Simulation summary

r²SCAN with HSE06 band edges predicts that the P_{Mg} defect in MgZn7Se8 (F-43m, cubic) (ordered alloy, under the most favorable growth conditions for the defect, Δμ_P = 0 eV and Δμ_Mg = -2.59 eV relative to the elemental phases) (remark: an unsure finite-size correction; not checked against measurements) has a formation energy with Fermi level at valence band top (charge +3) of 0.03 eV.

HSE06 gives Sn on Te's site in rhombohedral Bi2Te3 (R-3m) (on the 6c site with 3 Bi + 2 Te neighbours at a mean 3.36 Å, with the pure elements as reservoirs) (remark: a lower state may be missing; not checked against measurements) a formation energy with Fermi level at valence band top (charge +4) of 0.22 eV and a formation energy with Fermi level at valence band top (charge -2) of 2.39 eV.